Calculated properties

crystal	space group	case	method	remark	formation energy [eV]
TiSiC2	R3m	neutral Ti vacancy, 28-atom cell, from the pure elements	RPBE	doubtful: it includes the strain energy of another functional's geometry	7.11
hcp Pd	P63/mmc	neutral N interstitial, 36-atom cell, from the pure elements	PBEsol	-	0.77
ZrTaBa₂O₆	P4/mmm	Vac_O× defect (next to 2 Zr), 30-atom cell, μi = μi(pure element)	LDA	doubtful: it includes the strain energy of another functional's geometry	7.38
LiNbO3-type lithium metatantalate	-	Li_Ta× defect, 40-atom cell, μi = μi(pure element)	SevenNet-0+D3(BJ) (machine-learned potential)	-	12.23
BiSbO4	Cmmm	neutral Bi vacancy, 24-atom cell, from the pure elements	AM05	doubtful: it includes the strain energy of another functional's geometry	5.07
hafnium zirconate	P4̄m2	Zrᵢ× defect, 24-atom supercell at -0.75% equibiaxial strain parallel to (001), pure elements as reservoirs	LDA	doubtful	2.90
Ru3Sb	Pm-3m	neutral Ru-on-Sb antisite, 32-atom cell, Sb-rich	PBEsol	-	-2.07
Mo₂STe₃	P3m1	Vac_Mo× defect (next to 3 S and 3 Te), 24-atom cell, μi = μi(pure element)	PBE	doubtful: it includes the strain energy of another functional's geometry	3.66
Hf₅C₂N₃	C2/m	Vac_C× defect, 30-atom cell, μi = μi(pure element)	PBEsol	-	1.69
palladium ditelluride	Pa3̄	Pd_Te× defect, Te-rich environment, 24 atoms per supercell	PBEsol	doubtful	2.48
WZrS₃Se	P3m1	S_Se× defect, 24-atom cell, μi = μi(pure element)	TPSS	doubtful: it includes the strain energy of another functional's geometry	-0.44
NbZr₃Hf₂N₆	P2/m	Vac_N× defect (next to 2 Hf, 2 Nb and 2 Zr), 24-atom cell, μi = μi(pure element)	PBE	doubtful: it includes the strain energy of another functional's geometry	2.88
carborundum	Cmmm	Fᵢ× defect, C-rich environment, 28 atoms per supercell	PBE+D3(BJ)	-	-1.70
MoNbC₂	P3̄m1	Cᵢ× defect, 36-atom cell, μi = μi(pure element)	r2SCAN+rVV10	doubtful: it includes the strain energy of another functional's geometry	1.94
Ge₂Si₉C	P3m1	Vac_Si× defect (site 8 of 9), 48-atom cell, μi = μi(pure element)	r2SCAN	doubtful: it includes the strain energy of another functional's geometry	1.76
Zn₃MgO₄	Amm2	Zn_Mg× defect, 32-atom cell, μi = μi(pure element)	r2SCAN	-	2.52